1. IrFeZr2 (P4/mmm): PBEsol elastic constant C12 139.0 GPa, elastic constant C13 156.6 GPa, elastic constant C33 245.4 GPa, elastic constant C44 59.77 GPa, largest spin moment on one atom 1.189 μB, orbital moment of the most magnetic element 0.019 μB
2. Rh2MnIn (P4/mmm), spins 120° spiral: AM05 largest spin moment on one atom 3.547 μB, energy relative to the parallel start 31.43 meV per Mn atom
3. In2Pd2AgNi (P3m1), +2% biaxial strain in the (11-20) plane: HISS density of states within about 0.2 eV of the Fermi level 0.307 states/eV per atom, energy relative to the unstrained cell 6.101 meV/atom, mean in-plane stress, positive in tension 3.232 GPa
4. GaTiH6 (R-3m): PBEsol elastic Debye temperature 691.9 K